Calculated properties

Compound; Symmetry; Functional; Volume [Å³/atom]
ordered CGe₀.₆Si₀.₄; No. 160; SevenNet-0 (machine-learned potential); 11.7